DFT (PBEsol) gives substitutional W on the Rh site at the 1/2⟨110⟩ edge dislocation in Rh (space group Fm-3m) (b = 1/2⟨110⟩, ξ ∥ ⟨112⟩, (111) glide plane, defect repeated periodically every 9.3 Å along the line) a distance from W to its nearest atom (in the bulk) of 2.66 Å and a Löwdin charge of W (in the bulk) of 0.28 e.